Calculated properties

## amorphous indium-zinc oxide (1:2 In:Zn), In atom (with a share of the trapped electrons; neighbours O at 2.14, 2.15 and 2.20 Å; nearest metal Zn at 2.58 Å; 1.81 Å from the defect) at an O vacancy (charge 0; the missing O was bonded to 2 In and 2 Zn; nearest metals In at 1.8 Å, Zn at 1.8 Å, Zn at 2.5 Å, In at 2.7 Å and Zn at 3.1 Å)
HSE06 ΔSCF on r²SCAN geometries results
remark: not checked against measurements; a learned potential made the glass
core-electron binding energy shift ΔCEBE of In 3d from the In mean in the defect-free film: -0.29 eV

## amorphous indium-zinc oxide (2:1 In:Zn), In atom (with a share of the trapped electrons; neighbours O at 2.19, 2.20, 2.21 and 2.21 Å; nearest metal Zn at 2.62 Å; 3.95 Å from the defect) at interstitial H (charge -1; as a hydroxyl; nearest metals Zn at 2.5 Å, In at 2.6 Å, In at 2.6 Å, Zn at 2.7 Å and In at 2.9 Å)
LAK ΔSCF on r²SCAN geometries results
remark: not checked against measurements; a learned potential made the glass; it may ionize in a larger cell; metals trap two of the electrons, and in HSE06 such forms are almost never as stable as charge +1; includes a lasting rearrangement of the glass; without the cell's charged background, about 0.2 eV higher per unit of positive charge
core-electron binding energy shift ΔCEBE of In 3d from the In mean in the defect-free film: -0.51 eV

## non-crystalline In–Ga–Zn oxide with [In]:[Ga]:[Zn] = 3:1:1, In atom (neighbours O at 2.05, 2.12, 2.14, 2.17, 2.23 and 2.63 Å; nearest metal In at 3.13 Å; 2.89 Å from the defect) at interstitial H (charge +1; as a hydroxyl; nearest metals In at 2.3 Å, In at 2.6 Å, In at 2.7 Å, In at 2.9 Å and In at 3.3 Å)
r²SCAN ΔSCF results
remark: not checked against measurements; a learned potential made the glass; includes a lasting rearrangement of the glass; without the cell's charged background, about 0.2 eV higher per unit of positive charge
core-electron binding energy shift ΔCEBE of In 3d from the In mean in the defect-free film: -0.37 eV

## non-crystalline In–Ga–Zn oxide with [In]:[Ga]:[Zn] = 2:3:1, In atom (with a share of the trapped electrons; neighbours O at 2.09, 2.24, 2.32, 2.36 and 2.43 Å; nearest metal Ga at 2.66 Å; 1.85 Å from the defect) at an O vacancy (charge 0; the missing O was bonded to 2 In and 2 Ga; nearest metals Ga at 1.6 Å, In at 1.8 Å, In at 2.5 Å, Ga at 2.8 Å and Zn at 2.9 Å)
r²SCAN ΔSCF results
remark: not checked against measurements; a learned potential made the glass
core-electron binding energy shift ΔCEBE of In 3d from the In mean in the defect-free film: -0.08 eV

## InP (indium monophosphide), nitrogen dopant on a phosphorus site next to a magnesium dopant on an indium site (N_P–Mg_In), charge -1, atom: In with 1 N at 2.23 Å and 3 P at 2.59 to 2.60 Å, 2.2 Å from the defect
r²SCAN ΔSCF results
remark: such values missed their lab check, which had only other elements; one k-point can split like atoms by about 0.3 eV
ΔBE(In 3d) vs. defect-free bulk: -0.13 eV
initial-state contribution to the In 3d core-level shift relative to the perfect crystal: -0.23 eV
screening contribution to the In 3d binding-energy shift with respect to the pristine crystal: 0.10 eV

## non-crystalline In–Ga–Zn oxide with [In]:[Ga]:[Zn] = 3:2:1, In atom (neighbours O at 1.98, 2.09, 2.12, 2.20 and 2.29 Å; nearest metal Ga at 2.93 Å; 2.26 Å from the defect) at an O vacancy (charge +2; the missing O was bonded to 1 In, 2 Ga and 1 Zn; nearest metals In at 2.3 Å, Zn at 2.4 Å, Ga at 2.6 Å, Ga at 2.7 Å and Ga at 3.1 Å)
r²SCAN ΔSCF results
remark: not checked against measurements; a learned potential made the glass; without the cell's charged background, about 0.2 eV higher per unit of positive charge
core-electron binding energy shift ΔCEBE of In 3d from the In mean in the defect-free film: 0.24 eV

## amorphous In-Ga oxide (In:Ga = 2:1), In atom (with a share of the trapped electrons; neighbours O at 2.14, 2.19, 2.30, 2.31 and 2.33 Å; nearest metal Ga at 2.73 Å; 1.95 Å from the defect) at an O vacancy holding one H (charge -1; as H on metal; the missing O was bonded to 2 In and 1 Ga; nearest metals Ga at 1.6 Å, In at 1.9 Å, In at 2.4 Å, In at 3.1 Å and Ga at 3.1 Å)
LAK ΔSCF on r²SCAN geometries results
remark: not checked against measurements; a learned potential made the glass; metals trap two of the electrons, and in HSE06 such forms are almost never as stable as charge +1; without the cell's charged background, about 0.2 eV higher per unit of positive charge
core-electron binding energy shift ΔCEBE of In 3d from the In mean in the defect-free film: -0.36 eV

## amorphous In-Zn oxide (In:Zn = 5:1), In atom (with a share of the trapped electrons; neighbours O at 2.13, 2.13, 2.23 and 2.33 Å; nearest metal In at 2.85 Å; 3.5 Å from the defect) at interstitial H (charge -1; as a hydroxyl; nearest metals Zn at 2.5 Å, In at 2.6 Å, In at 2.9 Å, In at 2.9 Å and In at 3.0 Å)
LAK ΔSCF on r²SCAN geometries results
remark: not checked against measurements; a learned potential made the glass; it may ionize in a larger cell; metals trap two of the electrons, and in HSE06 such forms are almost never as stable as charge +1; without the cell's charged background, about 0.2 eV higher per unit of positive charge
core-electron binding energy shift ΔCEBE of In 3d from the In mean in the defect-free film: -0.34 eV